Calculated properties

DFT (r2SCAN) gives Ni9Pt28 (R-3, no. 148) an enthalpy of formation of 0.03 eV/atom.
revTPSS gives nickel monoboride (Cmcm, no. 63) an enthalpy of formation of -0.30 eV/atom. Experimentally, it has a formation enthalpy of -46.4 kJ/mol (orthorhombic, 298 K).